Crystal, Space group, System, Functional, Remark, Total magnetic moment per atom [μB per atom]
manganese germanium nitride, "P3m1, #156", +2% biaxial strain in the (0001) plane, LDA, not the ground state, 0.60
AlMoCo6, "P-6m2, #187", -, GGA-PBEsol, -, 0.56
AlCo, "P-6m2, #187", on the lattice of TiCo, GGA-PBEsol, -, 0.33
CoCrGe2, "P21, #4", -, PW91, -, 0.22